Computed values

Task: estimate the PBEsol result for K3Ag3Sb2 (R-3m).
Answer: electron effective mass 0.24 electron masses

Q: What does HSE06+D3(BJ) give for Cu2SnSiO6 (Pmm2) (remark: not the ground state)?
A: The electron effective mass is 0.47 electron masses.

Task: estimate the r2SCAN result for RbLi2BiBr6 (R-3).
Answer: electron effective mass 0.88 electron masses

Q: What does r2SCAN+D3(BJ)-ATM give for ZnAl<sub>2</sub>SnO<sub>6</sub> (R3, rhombohedral)?
A: The electron effective mass is 0.36 electron masses.